Calculations on AgCuSn2 in P4/mmm, No. 123 with HSE06 hybrid DFT yield a volume of 20.4 Å³ per atom. With MACE-MPA-0 (machine-learned potential), we obtain for ZrSiCSn in P3m1, No. 156 (remark: without LO-TO splitting) a highest zone-center phonon of 679 cm⁻¹. With r2SCAN meta-GGA, we obtain for Ti2AgAl3 in Cmmm (-1.5% biaxial strain in the (010) plane) (remark: without LO-TO splitting) a highest zone-center phonon of 362 cm⁻¹. Calculations on PdPt3B2 in Pm, No. 6 with RPA@r2SCAN yield an energy of mixing from Pd2B and Pt2B in the Pnnm structure of -14.70 meV/atom. With DD-RSH-CAM, we obtain for TiZrSnS6 in Cm, No. 8 (-0.8% biaxial strain in the (001) plane) a computed smallest direct gap of 1.709 eV. With DFT (PBEsol), we obtain for NiCo3 in Pm-3m (on the lattice of MoCo3) a magnetic moment of 1.41 μB per atom. With r2SCAN meta-GGA, we obtain for Nb3W5 in Im-3m, No. 229 a volume of 16.6 Å³ per atom. With DFT-LDA, we obtain for Al5AsSb4 in R3m, No. 160 a computed smallest direct gap of 0.369 eV.